Calculated properties

compound & system & functional & remark & result \\
\hline
cation–anion codoped Pca2₁ ZrO$_{2}$ (Ta on 3.12% of cation sites, N on 1.56% of anion sites) & cell relaxed to zero stress, single Zr$_{31}$TaO$_{63}$N SQS, lowest-energy polarization inversion path found with no imposed uniformity, 32 f.u. & HSE06 on r2SCAN+rVV10 geometries & - & calculated band gap (at the transition state) 5.2 eV \\
cerium-doped Hf$_{0.25}$Zr$_{0.75}$O$_{2}$ in the polar Pca2_1 phase, Ce on 6.25% of cation sites & stress-free, Zr$_{23}$Hf$_{7}$Ce$_{2}$O$_{64}$ SQS supercell, one configuration & HSE06 & not checked against measurements & calculated band gap (counting any defect levels) 4.1 eV \\